compound & symmetry & system & functional & remark & result \\
\hline
AlN(10$\bar{1}$0) with one NH$_{2}$ on each surface Al atom and one H on each surface N atom & - & Al atom (in C3H10AlN2O; bonded to O and N, and to 3 N of the surface) of the adsorbed product of the step N-AlMe(OiPr)* + N2H4 → N-Al(OiPr)(NHNH2)* + CH4 (earlier: AlMe2(OiPr) monomer binds at N-H and loses Me as CH4), 1.08 nm⁻² coverage & r2SCAN+rVV10 & the product may have lower forms & bond distance R(Al–O) 1.79 Å; bond distance R(Al–N) 1.87 Å; d$_{min}$(Al_ads–N_surf) 1.94 Å; distance from Al to the farthest surface N atom bonded to it 2.15 Å; height above the topmost non-hydrogen atom of the adsorbate-free surface 0.1 Å \\
o-HfO$_{2}$ & No. 29 & complex of a Ti-on-Hf substitution and an O vacancy, charge -1, spin 1/2, on the O site with 4 Hf at a mean 2.18 Å, about C1 symmetry, nucleus: Ti with 6 O at 1.99 to 2.56 Å, part of the defect and with the most spin & DD-PBE0 on HSE06 geometries & the electron may be partly the host's own & spin-up minus spin-down electron count in the atom's Voronoi cell 0.909 electrons \\